Computed values

According to MACE-MPA-0 (machine-learned potential), CaCuP2 (space group Cmcm) has a lowest optical phonon at the zone centre (negative if imaginary) of -47.03 cm⁻¹. At the PET-OMAD-S+D3(BJ) (machine-learned potential) level, Ga2S2Te (space group Cc, no. 9) shows a lowest optical phonon at the zone centre (negative if imaginary) of 48.60 cm⁻¹. According to PET-OMat-S (machine-learned potential), HgGeSe (space group Pmn21) (remark: doubtful: it relaxed to a cell whose proportions differ from the given one's by over 8%) has a lowest optical phonon at the zone centre (negative if imaginary) of 17.41 cm⁻¹. According to MACE-MPA-0 (machine-learned potential), TiHf2Mg3N6 (space group C2/m, no. 12) has a lowest optical phonon at the zone centre (negative if imaginary) of -128.6 cm⁻¹. According to PBEsol, CoHf2Ge2 (space group P4/mbm, no. 127) has a lowest optical phonon at the zone centre (negative if imaginary) of 65.14 cm⁻¹. According to PBEsol, In5N3As2 (space group R-3m) has a lowest optical phonon at the zone centre (negative if imaginary) of 46.92 cm⁻¹. At the PET-OMat-S (machine-learned potential) level, Ag3TeS3 (space group P21/m, no. 11) shows a lowest optical phonon at the zone centre (negative if imaginary) of 15.96 cm⁻¹. At the PBEsol level, Sr2AsCl (space group R-3m, no. 166) shows a lowest optical phonon at the zone centre (negative if imaginary) of 86.34 cm⁻¹. According to PBEsol, Hg4CdS2Se3 (space group Imm2, no. 44) has a lowest optical phonon at the zone centre (negative if imaginary) of 18.55 cm⁻¹. At the PET-MAD-S 1.6 (machine-learned potential) level, SrZnGa (space group Imm2) shows a lowest optical phonon at the zone centre (negative if imaginary) of 48.34 cm⁻¹. At the PBEsol level, Cu2NiPd3 (space group P4/mmm, no. 123) shows a lowest optical phonon at the zone centre (negative if imaginary) of 109.5 cm⁻¹. At the EAM (force field) level, FeCoPd4 (space group P4/mmm) shows a lowest optical phonon at the zone centre (negative if imaginary) of 78.57 cm⁻¹.